DFT results

1. P-3m1 MgCl2(0001) on R-3m GeSb2Te4(0001): r²SCAN+rVV10 with HSE06 band edges valence band lineup (MgCl2 measured from GeSb2Te4) -4.38 eV, conduction band lineup (MgCl2 measured from GeSb2Te4) 2.39 eV
2. Fdd2 Ba3P4(010) on R-3m Sr2NBr(10-14): r²SCAN+rVV10 with HSE06 band edges valence band lineup (Ba3P4 measured from Sr2NBr) 0.674 eV, conduction band lineup (Ba3P4 measured from Sr2NBr) -1.13 eV
3. Ca2PI(0001) [R-3m] on a Bi2Te2Se(0001) [R-3m] substrate: r²SCAN+rVV10 with HSE06 band edges valence band lineup (Ca2PI measured from Bi2Te2Se) -0.107 eV, conduction band lineup (Ca2PI measured from Bi2Te2Se) 1.92 eV
4. CaNb2O6(010) [Pbcn] on a CaWO4(001) [I41/a] substrate: r²SCAN+rVV10 with HSE06 band edges valence band lineup (CaNb2O6 measured from CaWO4) -0.0795 eV, conduction band lineup (CaNb2O6 measured from CaWO4) -0.376 eV
5. KPrO2(0001) [R-3m] on an InSb(110) [F-43m] substrate: r²SCAN+rVV10 with HSE06 band edges (remark: 4f levels left out) valence band lineup (KPrO2 measured from InSb) -1.36 eV, conduction band lineup (KPrO2 measured from InSb) 3.57 eV
6. GaN(110) [F-43m] on an Au2O3(010) [Fdd2] substrate: r²SCAN+rVV10 with HSE06 band edges valence band lineup (GaN measured from Au2O3) -0.295 eV, conduction band lineup (GaN measured from Au2O3) 0.208 eV
7. CuInO2(11-20) [R-3m] on a MoSe2(0001) [P63/mmc] substrate: r²SCAN+rVV10 with HSE06 band edges valence band lineup (CuInO2 measured from MoSe2) 0.189 eV, conduction band lineup (CuInO2 measured from MoSe2) 0.474 eV
8. Pr2O2Se(0001) [P-3m1] on a Ta3N5(001) [Cmcm] substrate: r²SCAN+rVV10 with HSE06 band edges (remark: 4f levels left out) valence band lineup (Pr2O2Se measured from Ta3N5) 0.203 eV, conduction band lineup (Pr2O2Se measured from Ta3N5) 0.971 eV
9. Ibam SiSe2(100) on Pbca HfO2(011): r²SCAN+rVV10 with HSE06 band edges valence band lineup (SiSe2 measured from HfO2) 1.13 eV, conduction band lineup (SiSe2 measured from HfO2) -2.23 eV
10. Sb2Te2Se(0001) [R-3m] on a SrV2O6(100) [Pnma] substrate: r²SCAN+rVV10 with HSE06 band edges valence band lineup (Sb2Te2Se measured from SrV2O6) 3.87 eV, conduction band lineup (Sb2Te2Se measured from SrV2O6) -0.126 eV
11. F-43m CdS(110) on Fm-3m PbS(100), fit 3: r²SCAN+rVV10 with HSE06 band edges valence band lineup (CdS measured from PbS) -1.05 eV, conduction band lineup (CdS measured from PbS) 0.617 eV
12. MgTi2O5(001) [Cmcm] on a BiNbO4(010) [Pnna] substrate: r²SCAN+rVV10 with HSE06 band edges valence band lineup (MgTi2O5 measured from BiNbO4) -0.282 eV, conduction band lineup (MgTi2O5 measured from BiNbO4) 0.0276 eV
13. PbTi3O7(001) [P21/m] on a BP(111)B [F-43m] substrate: r²SCAN+rVV10 with HSE06 band edges valence band lineup (PbTi3O7 measured from BP) -2.05 eV, conduction band lineup (PbTi3O7 measured from BP) -0.713 eV
14. Sr4As2O(101) [I4/mmm] on a Zn2PN3(100) [Cmc21] substrate: r²SCAN+rVV10 with HSE06 band edges valence band lineup (Sr4As2O measured from Zn2PN3) 2.06 eV, conduction band lineup (Sr4As2O measured from Zn2PN3) -0.404 eV
15. LaCuOS(001) [P4/nmm] on a SrSe(100) [Fm-3m] substrate: r²SCAN+rVV10 with HSE06 band edges valence band lineup (LaCuOS measured from SrSe) 0.814 eV, conduction band lineup (LaCuOS measured from SrSe) 0.731 eV
16. SiSe2(010) [Ibam] on a CdP2(100) [Pna21] substrate: r²SCAN+rVV10 with HSE06 band edges valence band lineup (SiSe2 measured from CdP2) -1.55 eV, conduction band lineup (SiSe2 measured from CdP2) -1.01 eV
17. Bi2O2Se(112) [I4/mmm] on a BaO(100) [Fm-3m] substrate: r²SCAN+rVV10 with HSE06 band edges valence band lineup (Bi2O2Se measured from BaO) 0.380 eV, conduction band lineup (Bi2O2Se measured from BaO) -1.90 eV
18. GaP(110) [F-43m] on a SrBi2Ta2O9(100) [Cmc21] substrate, lattice match 2: r²SCAN+rVV10 with HSE06 band edges valence band lineup (GaP measured from SrBi2Ta2O9) 2.07 eV, conduction band lineup (GaP measured from SrBi2Ta2O9) 0.550 eV
19. R-3m CdCN2(11-20) on I41/amd ThSiO4(100): r²SCAN+rVV10 with HSE06 band edges valence band lineup (CdCN2 measured from ThSiO4) 1.97 eV, conduction band lineup (CdCN2 measured from ThSiO4) -1.23 eV
20. SrMg2Bi2(10-11) [P-3m1] on a BaAu2P4(111) [Fddd] substrate: r²SCAN+rVV10 with HSE06 band edges valence band lineup (SrMg2Bi2 measured from BaAu2P4) 0.554 eV, conduction band lineup (SrMg2Bi2 measured from BaAu2P4) 0.352 eV
21. P2/c InTaO4(110) on F-43m BN(110): r²SCAN+rVV10 with HSE06 band edges valence band lineup (InTaO4 measured from BN) -1.94 eV, conduction band lineup (InTaO4 measured from BN) -2.37 eV
22. NdCuS2(110) [P21/c] on a Ga2AsP(100) [P-4m2] [zincblende (110)] substrate: r²SCAN+rVV10 with HSE06 band edges (remark: 4f levels left out) valence band lineup (NdCuS2 measured from Ga2AsP) 0.00451 eV, conduction band lineup (NdCuS2 measured from Ga2AsP) 0.316 eV
23. KF(100) [Fm-3m] on a BiVO4(010) [C2/c] substrate: r²SCAN+rVV10 with HSE06 band edges valence band lineup (KF measured from BiVO4) -2.12 eV, conduction band lineup (KF measured from BiVO4) 3.14 eV
24. Pnma SrZnO2(100) on P-3m1 La2O3(0001), fit 2: r²SCAN+rVV10 with HSE06 band edges valence band lineup (SrZnO2 measured from La2O3) 1.37 eV, conduction band lineup (SrZnO2 measured from La2O3) -0.0515 eV